Computed values

At the rev-vdW-DF2 level, Pb_1 on monolayer WSe₂ (remark: the same calculation in r2SCAN+rVV10 missed its lab check on metal adatoms) shows an adsorption energy referenced to the isolated gas-phase atom (negative if bound) of -0.944 eV.
At the r2SCAN+rVV10 level, an isolated silver adatom on a two-layer pseudomorphic silver film on the (111) surface of platinum (remark: this method missed its lab check on metal adatoms; the slab's magnetism may be an artefact; the added element's arrangement is assumed) shows an adsorption energy referenced to the isolated gas-phase atom (negative if bound) of -2.466 eV.
At the RPBE level, isolated Al_ad on Ta(110) (biaxial tension, ε = 3%) (remark: the same calculation in r2SCAN+rVV10 missed its lab check on metal adatoms) shows an adsorption energy referenced to the isolated gas-phase atom (negative if bound) of -3.383 eV.
At the RPBE level, one adsorbed Sn atom on an Ru(10-10) substrate (remark: the same calculation in r2SCAN+rVV10 missed its lab check on metal adatoms; the program warned about an electronic state; the slab's magnetism may be an artefact) shows an adsorption energy referenced to the isolated gas-phase atom (negative if bound) of -4.462 eV.
At the rev-vdW-DF2 level, a single Pb adatom on TiN(111), with a full layer of NH in the places of the next N (remark: the same calculation in r2SCAN+rVV10 missed its lab check on metal adatoms; an idealized termination) shows an adsorption energy referenced to the isolated gas-phase atom (negative if bound) of -1.893 eV.
At the GGA-PBEsol level, isolated Al(ads) on biaxially strained Mo(110) (ε = −1.5%, compressive) (remark: the same calculation in r2SCAN+rVV10 missed its lab check on metal adatoms) shows an adsorption energy referenced to the isolated gas-phase atom (negative if bound) of -4.179 eV.
According to r2SCAN+rVV10, a single Co adatom on Cu(111) with Ga in a quarter of its top layer (remark: this method missed its lab check on metal adatoms; the added element's arrangement is assumed) has an adsorption energy referenced to the isolated gas-phase atom (negative if bound) of -3.050 eV.